First-principles data

[ωB97X-D3(BJ)] gaseous AsO2Cl, name: chlorodioxoarsenic: harmonic frequency 1 of 6 (lowest to highest) = 229 1/cm, harmonic frequency 2 of 6 (lowest to highest) = 244 1/cm, harmonic frequency 3 of 6 (lowest to highest) = 307 1/cm, harmonic frequency 4 of 6 (lowest to highest) = 461 1/cm, harmonic frequency 5 of 6 (lowest to highest) = 998 1/cm, harmonic frequency 6 of 6 (lowest to highest) = 1111 1/cm
[HSE06 on r2SCAN geometries] amorphous Ga-Zn oxide (Ga:Zn = 1:5), Ga atom (neighbours O at 1.82, 1.83, 1.85 and 1.94 Å; nearest metal Zn at 2.99 Å; 3.6 Å from the defect) at interstitial H (charge +1; as a hydroxyl; nearest metals Zn at 2.6 Å, Zn at 2.7 Å, Zn at 2.8 Å, Zn at 3.0 Å and Zn at 3.0 Å) (remark: such values missed their lab check; a learned potential made the glass; includes a lasting rearrangement of the glass): nuclear quadrupole coupling constant C_Q of ⁷¹Ga = 16.7 MHz, asymmetry parameter of the nuclear quadrupole interaction = 0.71
[harmonic transition-state theory on RPBE//rev-vdW-DF2] dissociation step *CH2NC → *CH2 + *CN on the (110) facet of W: log10 k_f(200 °C) in s⁻¹ = 7.7, log10 k_f(300 °C) in s⁻¹ = 8.7, log10 k_f(400 °C) in s⁻¹ = 9.4, lg(k_rev/s⁻¹) at 300 °C, site-normalised, unit coverages = -4.8
[r2SCAN+rVV10//rev-vdW-DF2] splitting of surface-bound MoO(OH)Cl into surface-bound Mo(OH)Cl and one oxygen adatom on the (001) face of beta-Mo2N terminated by molybdenum and nitrogen (remark: this method puts whole depositions too far uphill): ΔE_rxn (species adsorbed separately) = 0.81 eV
[LC-ωPBE-D3(BJ)/SMD//B3LYP-D4 with no outer waters] reaction of [V(H2O)6]³⁺ with NH3 in water to yield [V(NH3)(H2O)5]³⁺ and H2O (remark: the same calculation in ωB97M-V/SMD missed its lab check; the method's mean absolute error on like measurements is 8.8 log units): log₁₀ K_bind (25 °C) = 7.0
[r2SCAN+rVV10] boron-doped amorphous silica (4 B per 15 Si, Si30B8O72 supercell), one Ar atom, most stable location in one simulation box, center-to-nearest-atom distance in undisturbed glass: 3.22 Å, shortest contact: Ar···O 3.27 Å (remark: not checked against measurements; the glass is a bond-switching model): incorporation energy E_inc (free-gas reference, negative means bound) = -0.28 eV, zero-point vibrational energy (ZPVE) correction to the solution energy = 0.01 eV
[harmonic transition-state theory on RPBE//rev-vdW-DF2] MoF_ads → Mo_ads + F_ads on the (111) surface of molybdenum: log10 k_f(200 °C) in s⁻¹ = 8.5, log10 k_f(300 °C) in s⁻¹ = 9.2, log10 k_f(400 °C) in s⁻¹ = 9.8, lg(k_rev/s⁻¹) at 300 °C, site-normalised, unit coverages = 10.5
[LAK + defect scattering theory] Nb3Al in Pm-3n, No. 223, Al vacancy (V_Al) (remark: not checked against measurements; the lattice has imaginary phonons in one or more functionals; may not be converged with the cell's size; may depend on the cell's size): Δρ_0/c in the dilute limit = 52.9 μΩ cm per at.%